Q: What does PBEsol give for tetragonal AlNiRuCo in P4/nmm (1/1 SL)?
A: The mass per unit volume is 8.657 g/cm^3, the average nearest-neighbor distance ⟨d_NN⟩ is 2.455 Å, the unit cell dimension a is 4.069 Å, the c is 5.692 Å, the mean interatomic distance between ruthenium and its 8 nearest neighbouring atoms is 2.537 Å and the mean interatomic distance between cobalt and its 8 nearest neighbouring atoms is 2.432 Å.

Task: estimate the HSE06 result for monoclinic Cu2C2N2SeS in Pm (1/1 SL).
Answer: mass per unit volume 3.140 g/cm^3, average nearest-neighbor distance ⟨d_NN⟩ 1.496 Å, unit cell dimension a 5.995 Å, b-axis lattice constant 3.997 Å, c 6.933 Å and lattice parameter β (conventional cell) 112.5 degrees

Q: What does r2SCAN give for trigonal Cu2Co2NbTi in P-3m1?
A: The mass per unit volume is 8.387 g/cm^3, the average nearest-neighbor distance ⟨d_NN⟩ is 2.529 Å, the unit cell dimension a is 4.134 Å, the c is 5.160 Å and the mean interatomic distance between cobalt and its 11 nearest neighbouring atoms is 2.650 Å.

Task: estimate the PBEsol result for monoclinic Ga4Au2ReFe in P2/m (2/2 SL).
Answer: mass per unit volume 12.46 g/cm^3, average nearest-neighbor distance ⟨d_NN⟩ 2.540 Å, unit cell dimension a 6.752 Å, b-axis lattice constant 2.785 Å, c 12.97 Å and lattice parameter β (conventional cell) 90.28 degrees

Q: What does r2SCAN give for orthorhombic In2Cu2Au2NiCo in Pmmm (2/2 SL) (remark: not the ground state)?
A: The mass per unit volume is 11.94 g/cm^3.

Q: What does r2SCAN give for orthorhombic AlCrVNb in Ama2?
A: The mass per unit volume is 6.424 g/cm^3, the average nearest-neighbor distance ⟨d_NN⟩ is 2.461 Å, the unit cell dimension a is 4.910 Å, the b-axis lattice constant is 6.641 Å, the c is 7.066 Å and the mean interatomic distance between chromium and its 14 nearest neighbouring atoms is 2.838 Å.

Q: What does r2SCAN give for Ba2HgSn in P4/mmm?
A: The mass per unit volume is 6.551 g/cm^3, the average nearest-neighbor distance ⟨d_NN⟩ is 3.657 Å, the unit cell dimension a is 5.981 Å, the c is 4.209 Å and the mean interatomic distance between barium and its 8 nearest neighbouring atoms is 3.657 Å.

Task: estimate the r2SCAN result for orthorhombic V4Hf2AsP in Amm2 (1/1 SL).
Answer: mass per unit volume 9.032 g/cm^3, average nearest-neighbor distance ⟨d_NN⟩ 2.480 Å, unit cell dimension a 7.545 Å, b-axis lattice constant 3.379 Å, c 9.614 Å and mean interatomic distance between phosphorus and its 9 nearest neighbouring atoms 2.499 Å

Task: estimate the r2SCAN result for TiVB2 in Pmc21 (1 + 1 superlattice).
Answer: mass per unit volume 5.105 g/cm^3, average nearest-neighbor distance ⟨d_NN⟩ 2.031 Å, unit cell dimension a 2.992 Å, b-axis lattice constant 4.455 Å, c 5.878 Å and mean interatomic distance between titanium and its 7 nearest neighbouring atoms 2.331 Å

Task: estimate the r2SCAN result for hexagonal GaTi2O in P63/mmc.
Answer: mass per unit volume 5.932 g/cm^3, average nearest-neighbor distance ⟨d_NN⟩ 2.282 Å, unit cell dimension a 2.905 Å, c 13.90 Å and mean interatomic distance between gallium and its 12 nearest neighbouring atoms 2.820 Å

Task: estimate the r2SCAN result for hexagonal RuAlMo4N2 in P-6m2 (1/1 SL).
Answer: mass per unit volume 8.886 g/cm^3, average nearest-neighbor distance ⟨d_NN⟩ 2.309 Å, unit cell dimension a 2.825 Å, c 14.60 Å, mean interatomic distance between ruthenium and its 12 nearest neighbouring atoms 2.780 Å and mean interatomic distance between aluminum and its 12 nearest neighbouring atoms 2.804 Å

Q: What does r2SCAN give for hexagonal AuCuTi in P6/mmm (2/2 SL)?
A: The mass per unit volume is 11.18 g/cm^3, the average nearest-neighbor distance ⟨d_NN⟩ is 2.522 Å, the unit cell dimension a is 4.502 Å, the c is 10.43 Å, the mean interatomic distance between gold and its 11 nearest neighbouring atoms is 2.800 Å and the mean interatomic distance between copper and its 11 nearest neighbouring atoms is 2.741 Å.

Q: What does r2SCAN give for orthorhombic Pt4WMo in Pmmn (2/2 SL)?
A: The mass per unit volume is 19.32 g/cm^3, the average nearest-neighbor distance ⟨d_NN⟩ is 2.732 Å, the unit cell dimension a is 2.765 Å, the b-axis lattice constant is 3.966 Å, the c is 16.62 Å and the mean interatomic distance between tungsten and its 12 nearest neighbouring atoms is 2.774 Å.

Task: estimate the r2SCAN result for trigonal NbTaSc2N4 in P3m1 (3/3 SL).
Answer: mass per unit volume 7.974 g/cm^3, average nearest-neighbor distance ⟨d_NN⟩ 2.192 Å, unit cell dimension a 3.052 Å, c 32.51 Å, mean interatomic distance between niobium and its 6 nearest neighbouring atoms 2.223 Å and mean interatomic distance between tantalum and its 6 nearest neighbouring atoms 2.218 Å

Q: What does PBEsol give for orthorhombic Li2RbTlTeSe in Pmm2 (3/3 SL)?
A: The mass per unit volume is 5.158 g/cm^3, the average nearest-neighbor distance ⟨d_NN⟩ is 2.875 Å, the unit cell dimension a is 4.605 Å, the b-axis lattice constant is 13.84 Å, the c is 7.735 Å and the mean interatomic distance between tellurium and its 4 nearest neighbouring atoms is 2.812 Å.

Task: estimate the r2SCAN result for monoclinic InHg2LiSe2S2 in C2 (1/1 SL).
Answer: mass per unit volume 5.955 g/cm^3, average nearest-neighbor distance ⟨d_NN⟩ 2.499 Å, unit cell dimension a 8.314 Å, b-axis lattice constant 11.89 Å, c 5.882 Å and lattice parameter β (conventional cell) 134.4 degrees

Task: estimate the r2SCAN result for Y4CdPdAg2 in P4/mmm (1 + 1 superlattice).
Answer: mass per unit volume 6.909 g/cm^3, average nearest-neighbor distance ⟨d_NN⟩ 3.114 Å, unit cell dimension a 5.106 Å, c 7.284 Å, mean interatomic distance between palladium and its 8 nearest neighbouring atoms 3.091 Å and mean interatomic distance between cadmium and its 8 nearest neighbouring atoms 3.183 Å

Task: estimate the r2SCAN result for rhombohedral Ga2CdZnO5 in R3m (1/1 SL).
Answer: mass per unit volume 6.233 g/cm^3, average nearest-neighbor distance ⟨d_NN⟩ 1.993 Å, unit cell dimension a 3.231 Å, c 35.11 Å, mean interatomic distance between cadmium and its 4 nearest neighbouring atoms 2.156 Å and mean interatomic distance between zinc and its 4 nearest neighbouring atoms 1.972 Å

Q: What does r2SCAN give for Sc4CuAuZnAl in R-3m (2 + 2 superlattice)?
A: The mass per unit volume is 5.926 g/cm^3, the average nearest-neighbor distance ⟨d_NN⟩ is 2.830 Å, the unit cell dimension a is 4.725 Å, the c is 46.31 Å, the mean interatomic distance between copper and its 14 nearest neighbouring atoms is 3.070 Å and the mean interatomic distance between gold and its 14 nearest neighbouring atoms is 3.107 Å.

Q: What does r²SCAN+D3(BJ) give for monoclinic SnTiSe2S2 in P2/m (2/2 SL)?
A: The mass per unit volume is 4.712 g/cm^3, the average nearest-neighbor distance ⟨d_NN⟩ is 2.534 Å, the unit cell dimension a is 6.401 Å, the b-axis lattice constant is 3.573 Å, the c is 11.98 Å and the lattice parameter β (conventional cell) is 90.34 degrees.

Task: estimate the HSE06 result for triclinic BiLi2Sr2SbTe6 in P-1 (2/2 SL).
Answer: mass per unit volume 5.487 g/cm^3, average nearest-neighbor distance ⟨d_NN⟩ 2.951 Å, unit cell dimension a 8.907 Å, b-axis lattice constant 9.255 Å, c 9.716 Å and mean interatomic distance between bismuth and its 6 nearest neighbouring atoms 3.135 Å

Q: What does r2SCAN give for orthorhombic W6MoNb in Pmmn (2/2 SL)?
A: The mass per unit volume is 16.65 g/cm^3, the average nearest-neighbor distance ⟨d_NN⟩ is 2.746 Å, the unit cell dimension a is 4.499 Å, the b-axis lattice constant is 8.999 Å, the c is 6.363 Å and the mean interatomic distance between niobium and its 8 nearest neighbouring atoms is 2.765 Å.

Q: What does HSE06 give for monoclinic Mg4HgCdS2Te3Se in Cm (1/1 SL)?
A: The mass per unit volume is 4.437 g/cm^3, the average nearest-neighbor distance ⟨d_NN⟩ is 2.590 Å, the unit cell dimension a is 22.61 Å, the b-axis lattice constant is 4.362 Å, the c is 7.532 Å and the lattice parameter β (conventional cell) is 109.4 degrees.

Task: estimate the r2SCAN result for tetragonal Mn2V in I4/mmm.
Answer: mass per unit volume 7.883 g/cm^3, average nearest-neighbor distance ⟨d_NN⟩ 2.442 Å, unit cell dimension a 2.826 Å, c 8.481 Å and mean interatomic distance between manganese and its 8 nearest neighbouring atoms 2.451 Å